We ran r2SCAN+U on CoRh2IrO8 (P2/m) and found that its site moments (Rh) is 0.21 μB and its site moments (Ir) is -0.19 μB.

When Ni2CuAu (I-4m2) is calculated with r²SCAN, the site moments (Au) is 0.05 μB.

We ran r²SCAN on Ce2Sc3Si4 (Pnma) and found that its site moments (Ce) is 0.95 μB.

When Sr4Ce3NpN8 (R-3m) is calculated with r²SCAN, the site moments (Ce) is 0.07 μB and the site moments (Np) is 2.59 μB.